Q: What does DFT-LDA give for a two-dimensional structure of BiSbS₃?
A: The ionization potential is 6.1 eV.

Task: estimate the HSE03 result for a two-dimensional structure of Cd₂SSe (remark: doubtful).
Answer: ionization potential 5.2 eV

Q: What does PBE+D3 give for a two-dimensional structure of Bi₂S₃?
A: The ionization potential is 6.4 eV.

Task: estimate the r2SCAN meta-GGA result for a two-dimensional structure of AgBiCl₄.
Answer: ionization potential 6.5 eV